First-principles data

Q: What does rVV10 give for H2Sn2SOI2 (Cm)?
A: The mean electron effective mass is 0.35 electron masses.

Task: estimate the rev-vdW-DF2 result for PtN2O2 (R-3m) (+4.5% biaxial strain in the (0001) plane).
Answer: volume 14.4 Å³ per atom

Q: What does MACE-MPA-0 (machine-learned potential) give for MoAs2 (P-6m2) (remark: doubtful: it relaxed to a cell whose proportions differ from the given one's by over 8%; without LO-TO splitting)?
A: The highest zone-center phonon frequency is 252 cm⁻¹.

Q: What does WC give for bct Si (I4/mmm) (-0.75% uniaxial strain along [001])?
A: The energy relative to the unstrained cell is 0.616 meV/atom and the uniaxial stress, positive in tension is -1.236 GPa.

Q: What does r²SCAN give for intermetallic LuMo5 (P4/mmm) (+0.5% [100] uniaxial strain)?
A: The volume is 17.0 Å³ per atom.

Task: estimate the r²SCAN result for ordered Cs0.5Rb1.5TlInTe2 (Pm).
Answer: mean distance from Cs to its 6 nearest neighbours 3.833 Å and mean distance from Rb to its 6 nearest neighbours 3.715 Å

Q: What does GGA-PBEsol give for intermetallic Gd2YAg2Al (I4mm)?
A: The energy of mixing from Y3Ag2Al and Gd3Ag2Al in the P4/mmm structure is 2.130 meV/atom, the Poisson's ratio (Hill average) is 0.319, the longitudinal speed of sound in a polycrystal is 3.697 km/s, the transverse speed of sound in a polycrystal is 1.906 km/s and the elastic Debye temperature is 222.7 K.

Task: estimate the PET-OMat-S (machine-learned potential) result for niobium ruthenium silicide (NbRuSi2) (P4/nmm).
Answer: lowest optical phonon at the zone centre (negative if imaginary) 120.4 cm⁻¹